Ni(CH3N(CH3)CH2C(CH3)O)(dmap) adsorbed on Al-terminated NiAl(100), dmap: 1-dimethylamino-2-propoxide | optB88-vdW//rev-vdW-DF2 (remark: the same calculation in rev-vdW-DF2 missed its lab check; close to its periodic image, so may depend on the cell's size) | E_form (ref. Ni(s), CH4(g), H2O(g), NH3(g), H2(g)): 4.12 eV
H interstitial in 3:1:2 (In:Sn:Zn) amorphous In-Sn-Zn oxide, mean over 3 sites with 2 In around the hydroxyl's O, Fermi level at the conduction band minimum, against ½H2 | hybrid DFT (HSE06) (remark: a learned potential made the glass; not checked against measurements) | E^f (q = +1): -1.21 eV